Crystal; Space group; Case; Functional; Remark; Result
La2NiIn10; I4/mmm; neutral antisite In on the La sublattice (In_La), 26 atoms per supercell, pure elements as reference; DFT-HSE06; doubtful: it includes the strain energy of another functional's geometry; formation energy E_f 2.22 eV
Co3Pt4Cu; P4/mmm; (110) facet, 7.6 Å thick layer; DFT-PBEsol; -; computed electronic band gap 0.00 eV
Mn2Pd4InSn; R-3m; neutral Sn-on-Pd antisite (next to 1 In, 4 Mn and 3 Sn), 32-atom cell, from the pure elements; DFT-PBEsol; -; formation energy E_f 2.03 eV
WMo2CrN4; P-6m2; neutral Mo vacancy (V_Mo), 32 atoms per supercell, pure elements as reference; DFT-HSE06; doubtful: it includes the strain energy of another functional's geometry; formation energy E_f 0.55 eV